DFT results

Sb2O3 (P21/m) by HSE06+D3 -> calculated least direct gap 3.83 eV, density 6.01 g/cm³, energy above competing phases 17 meV/atom [experiment: Sb2O3 (orthorhombic, Pccn): optical gap 3.3 eV; Sb2O3 (phase not stated): density 5.5 g/cm³]
KPb3SbTe5 (C2/m) by r2SCAN+rVV10 -> calculated least direct gap 0.83 eV
HSTl (P2₁/m) by HSE -> calculated least direct gap 2.22 eV, density 5.58 g/cm³, energy above competing phases 21 meV/atom
F₆MgSi (Fm3̄m) by HSE -> calculated least direct gap 10.02 eV